bare β-Si3N4(0001), etch step CF4(g) → CF2 (on 1 N) + 2 F (each on 1 Si), with the surface's Si-N formed (CF4 breaking its C-F bond), 1.50 nm² cell; rev-vdW-DF2//r2SCAN+rVV10 (remark: not checked against measurements; the surface is metastable, as it has a lower form); activation barrier (from the adsorbed state): 0.39 eV; transition-state energy (relative to the separated reactants): 0.16 eV; reverse barrier: 4.87 eV; overall barrier (largest rise from any state to a later one): 0.39 eV
β-gallium oxide, C_O–Fe_Ga pair, charge +1, spin 2, on the Ga site with 6 O at a mean 2.00 Å and the O site with 3 Ga at a mean 1.87 Å, about Cs symmetry, nucleus: Fe with 5 O at 1.93 to 2.10 Å and 1 C at 2.09 Å, part of the defect and with the most spin; r2SCAN on HSE06 geometries (remark: may be spin-contaminated); net spin on the atom (in its Voronoi cell): 3.813 electrons
short-circuited Pt(111)/wurtzite AlN(0001)/Pt(111) capacitor, 8 cation planes thick, fcc Pt strained to fit the film, abrupt single-domain model, with 2/3 N added for each outermost cation at its top interface, at the bottom electrode; PBEsol with a finer k-mesh on r2SCAN+rVV10 geometries (remark: the same calculation in r2SCAN+rVV10 missed its lab check; an electrode reconstructed; includes any change in the interface's bonding); change in the electron barrier on polarization switching (pointing away from the electrode minus toward it): -0.03 eV
amorphous Ga-Zn-O with Ga:Zn = 5:1, O atom (bonded to 2 Ga; 1.32 Å from the defect) at an O vacancy with two H 2.7 and 4.2 Å away (charge +2; as one H on metal and a hydroxyl; the missing O was bonded to 3 Ga; the metals nearest to the vacant site are Ga at 2.0 Å, Ga at 2.1 Å, Ga at 2.4 Å, Ga at 2.8 Å and Ga at 3.4 Å); HSE06 on r2SCAN geometries (remark: such values missed their lab check; a learned potential made the glass); quadrupole coupling C_Q of ¹⁷O: 5.08 MHz
In-Ga-Zn oxide (amorphous, 2:3:1 metal atomic ratio), Ga atom (bonded to 4 O; 3.89 Å from the defect) at an O vacancy (charge +2; the missing O was bonded to 1 In, 1 Ga and 1 Zn; nearest metals Zn at 1.7 Å, Ga at 1.9 Å, In at 2.3 Å, Ga at 3.5 Å and Ga at 3.8 Å); r2SCAN (remark: such values missed their lab check; a learned potential made the glass); quadrupole coupling C_Q of ⁷¹Ga: 15.5 MHz; field-gradient asymmetry η: 0.76
aqueous conversion of [Cu(C3H4N2)2(OH)(H2O)2]⁺ (square pyramidal, doublet, ligand bound by 2 ring N, protonated at ring N ×2) to [Cu(C3H4N2)2(OH)(H2O)]⁺ (square planar, doublet, ligand bound by 2 ring N, protonated at ring N ×2), balanced by liquid water; ligand, in any protonation state: imidazole; r2SCAN-D4/SMD//B3LYP-D4 with no outer waters (remark: not checked against measurements); standard Gibbs energy change at 25 °C: 2.0 kJ/mol
In-Ga-Zn oxide (amorphous, 1:2:1 metal atomic ratio), O atom (bonded to 1 Ga and 3 Zn; 3.68 Å from the defect) at an O vacancy (charge +2; the missing O was bonded to 1 In, 2 Ga and 1 Zn; nearest metals In at 2.2 Å, Ga at 2.3 Å, Ga at 2.3 Å, Zn at 2.4 Å and Ga at 3.2 Å); HSE06 on r2SCAN geometries (remark: such values missed their lab check; a learned potential made the glass; includes a lasting rearrangement of the glass); quadrupole coupling C_Q of ¹⁷O: -3.47 MHz
substitutional chlorine impurity (Cl_O) in an amorphous oxide of Ga and Zn in the atomic ratio 1:5, at an O site originally bonded to Zn at 1.90 Å, Zn at 1.95 Å, Zn at 1.99 Å, Zn at 2.06 Å; HSE06 (relaxed in HSE06) (remark: a learned potential made the glass; not checked against measurements; one site in one model); Fermi level, counted upwards from the conduction band minimum, at which the ion takes two electrons and parts into a neutral O vacancy and a distant ion (charge +1): 0.32 eV
amorphous In-Zn oxide (In:Zn = 1:2), O atom (bonded to 2 In and 2 Zn; 3.93 Å from the defect) at an O vacancy holding one H (charge +1; as H on metal; the missing O was bonded to 1 In and 3 Zn; nearest metals Zn at 1.9 Å, Zn at 2.0 Å, In at 2.3 Å, Zn at 2.6 Å and Zn at 3.4 Å); HSE06 on r2SCAN geometries (remark: such values missed their lab check; a learned potential made the glass); quadrupole coupling C_Q of ¹⁷O: 2.76 MHz
α-quartz SiO2(10-10) with 7.6 vicinal silanols per nm², surface O atom (bonded to Si, and to In of the adsorbate; accepting an H bond from O; 0.3 Å below the adsorbate-free surface's top heavy atom) beside the adsorbed product of the step O-H* + InMe3 → O-InMe2* + CH4, coverage 0.76 per nm²; r2SCAN ΔSCF on r2SCAN+rVV10 geometries (remark: its lab check passed, but had no case like this; the product may have lower forms); core-level O 1s binding energy (from the vacuum level of the adsorbate-free surface, calibrated to one measured line): 536.46 eV; core-level O 1s binding-energy shift (relative to the substrate's own line): -1.66 eV; initial-state part of the O 1s shift (relative to the substrate's own line): -1.11 eV; final-state (screening) part of the O 1s shift (relative to the substrate's own line): -0.55 eV
freestanding (111)-oriented ZrO₂ thin film 6 cation layers thick, cut from the ferroelectric orthorhombic Pca2_1 phase, polar axis c, 1×2 cell, with 2 × (OH⁻ added on the positive face and H⁺ added on the negative face), doped with 2 Y for Zr and 1 O vacancy per 92 Å² cell, dopants in the outermost cation layer at the polarization's positive face; r2SCAN+rVV10 (remark: not checked against measurements; sensitive to the arrangement of H; the k-mesh can miss a band edge); ionisation energy (polarization's positive face): 6.58 eV; ionisation energy (polarization's negative face): 6.30 eV; electron affinity (polarization's positive face): 2.29 eV; electron affinity (polarization's negative face): 2.02 eV; theoretical band gap (counting any surface states): 4.3 eV
gallium phosphide, v_Ga, net spin 3 μB at charge 0 and 2 μB at charge -1; HISS (remark: the spin is unsure; such values missed their lab check); vertical emission energy if radiative (electron capture at charge 0): 1.43 eV; vertical photoionization energy (electron release from charge -1): 2.09 eV; vertical emission energy if radiative (hole capture at charge -1): 0.46 eV; vertical photoionization energy (hole release from charge 0): 1.12 eV